Calculated properties

Calculations on a Cu2Ni2Ru(001) slab in C2/m (4.1 Å film) with DFT (PBEsol) yield a mean distance to the nearest neighbour of 2.427 Å, a distance between the film's outermost nuclei of 3.176 Å and a shortest distance between two atoms of 2.409 Å.